a mean-field microkinetic model on r2SCAN+rVV10//rev-vdW-DF2 (worse than guessing on published processes) predicts that thermal atomic layer deposition of RhAl on the Al/Rh-terminated RhAl(110) surface with RhH(PF₃)₄ followed by Al(N(CH₃)₂)3 and finally H₂ (doses: 10 Pa for 2 s then 100 Pa for 10 s then 100 Pa for 10 s, with 5 s purges) (remark: this model missed its lab check; growth from the precursor alone may be false; saturation is unsure, as dense layers rebuild the surface; unlimited, CVD-like growth from an endless supply of gas; the co-reactant alone keeps depositing its own metal) has a net Al growth per cycle at 400 °C of 0.46 atoms/nm² and a net Rh growth per cycle at 400 °C of 0.35 atoms/nm². a mean-field microkinetic model on r2SCAN+rVV10//rev-vdW-DF2 (worse than guessing on published processes) gives thermal atomic layer deposition of TiAl on the Al-terminated (110) surface of γ-TiAl by sequential exposure to TiBr₄ and AlH(CH₃)₂ (doses: 10 Pa for 2 s then 100 Pa for 10 s, with 5 s purges) (remark: this model missed its lab check; some by-products' volatility is assumed; saturation is unsure, as dense layers rebuild the surface; the slab's lower magnetic state isn't used; the cycles deposit an excess of the co-reactant's metal, with solid C favoured; the amount may depend on the film's assumed reach; the co-reactant alone keeps depositing its own metal) a net Al growth per cycle at 400 °C of 610 atoms/nm² and a net Ti growth per cycle at 400 °C of 0.00 atoms/nm². a mean-field microkinetic model on optB88-vdW//rev-vdW-DF2 (worse than guessing on published processes) predicts that thermal ALD of Al3Ti on Al-terminated Al3Ti(110) from Ti(N(CH3)2)4, then Al(N(CH3)2)3, then H2 (doses: 10 Pa for 2 s then 100 Pa for 10 s then 100 Pa for 10 s, with 5 s purges) (remark: this model missed its lab check; the model has no sink for the precursor's carbon, so any that stays limits growth; saturation is unsure, as dense layers rebuild the surface; no growth of Al3Ti, with solid C favoured; that may be false, as this functional puts deposition too far uphill) has a net Al growth per cycle at 300 °C of 0.00 atoms/nm² and a net Ti growth per cycle at 300 °C of 0.00 atoms/nm². a mean-field microkinetic model on optB88-vdW//rev-vdW-DF2 (worse than guessing on published processes) predicts that CoAl thermal ALD on Al/Co-terminated CoAl(110) using sequential pulses of Co(acac)3, Al(CH₃)₂Cl and H₂ (doses: 10 Pa for 2 s then 100 Pa for 10 s then 100 Pa for 10 s, with 5 s purges, acac: acetylacetonate) (remark: this model missed its lab check; the model has no sink for the precursor's carbon, so any that stays limits growth; no growth of CoAl, with solid Al2O3 favoured; that may be false, as this functional puts deposition too far uphill) has a net Al growth per cycle at 200 °C of 0.00 atoms/nm² and a net Co growth per cycle at 200 °C of 0.00 atoms/nm². a mean-field microkinetic model on rev-vdW-DF2 (worse than guessing on published processes) predicts that thermal ALD of CuAl2 on Al-terminated θ-CuAl2(001) from [CuI]3, then Al(CH3)3, then H2 (doses: 10 Pa for 2 s then 100 Pa for 10 s then 100 Pa for 10 s, with 5 s purges) (remark: this model missed its lab check; growth from the precursor alone may be false; saturation is unsure, as dense layers rebuild the surface; no growth of CuAl2, with solid C favoured; that may be false, as this functional puts deposition too far uphill) has a net Al growth per cycle at 200 °C of 0.00 atoms/nm² and a net Cu growth per cycle at 200 °C of 0.10 atoms/nm².